Task: estimate the r²SCAN result for orthorhombic Au2 Te2 Y7 (Imm2, #44).
Answer: mean Bader basin volume (Y) 20.6 Å³, mean Bader basin volume (Au) 41.8 Å³ and mean Bader basin volume (Te) 41.2 Å³

Task: estimate the r2SCAN+U result for monoclinic Cl2 Cs2 F4 U1 (C2/m, #12).
Answer: mean Bader basin volume (Cs) 37.7 Å³, mean Bader basin volume (U) 18.2 Å³, mean Bader basin volume (Cl) 36.8 Å³ and mean Bader basin volume (F) 18.7 Å³

Task: estimate the r²SCAN result for monoclinic Ca2 Cu1 Rh1 (P21/m, #11).
Answer: mean Bader basin volume (Ca) 15.3 Å³, mean Bader basin volume (Rh) 34.1 Å³ and mean Bader basin volume (Cu) 26.2 Å³

Q: What does r2SCAN+rVV10 give for defect chalcopyrite CdAl2Se4 (I-4)?
A: The mean Bader basin volume (Cd) is 21.2 Å³, the mean Bader basin volume (Al) is 6.3 Å³ and the mean Bader basin volume (Se) is 36.2 Å³.

Task: estimate the r²SCAN result for orthorhombic Ag1 Sc1 Y2 (Imm2, #44).
Answer: mean Bader basin volume (Y) 22.0 Å³, mean Bader basin volume (Sc) 21.7 Å³ and mean Bader basin volume (Ag) 36.1 Å³

Task: estimate the r2SCAN+rVV10 result for Sr6PS2Br3 (C2/m).
Answer: mean Bader basin volume (Sr) 20.1 Å³, mean Bader basin volume (P) 40.8 Å³, mean Bader basin volume (S) 35.8 Å³ and mean Bader basin volume (Br) 38.9 Å³

Task: estimate the r2SCAN+U result for tetragonal As2 Hf1 Mn1 O8 (I-4m2, #119).
Answer: mean Bader basin volume (Mn) 9.2 Å³, mean Bader basin volume (Hf) 9.7 Å³, mean Bader basin volume (As) 7.6 Å³ and mean Bader basin volume (O) 13.3 Å³

Q: What does r²SCAN give for monoclinic Al3 Ga2 Sr1 (C2/m, #12)?
A: The mean Bader basin volume (Sr) is 20.1 Å³, the mean Bader basin volume (Ga) is 29.0 Å³ and the mean Bader basin volume (Al) is 15.5 Å³.

Task: estimate the r2SCAN+rVV10 result for triclinic C14H14BrN (P-1, #2).
Answer: mean Bader basin volume (C) 9.5 Å³, mean Bader basin volume (H) 6.4 Å³, mean Bader basin volume (N) 16.9 Å³ and mean Bader basin volume (Br) 35.9 Å³

Task: estimate the r2SCAN+rVV10 result for triclinic Br5 K1 N1 O1 Os1 (P-1, #2).
Answer: mean Bader basin volume (K) 21.7 Å³, mean Bader basin volume (Os) 14.4 Å³, mean Bader basin volume (O) 16.3 Å³, mean Bader basin volume (N) 11.0 Å³ and mean Bader basin volume (Br) 35.4 Å³

Task: estimate the r²SCAN result for NiRhPd (Pmm2).
Answer: mean Bader basin volume (Ni) 11.0 Å³, mean Bader basin volume (Rh) 14.2 Å³ and mean Bader basin volume (Pd) 14.8 Å³

Task: estimate the r²SCAN result for tetragonal As1 B2 Mg2 Rh5 (P4/mbm, #127).
Answer: mean Bader basin volume (Mg) 5.3 Å³, mean Bader basin volume (Rh) 17.6 Å³, mean Bader basin volume (B) 7.5 Å³ and mean Bader basin volume (As) 14.6 Å³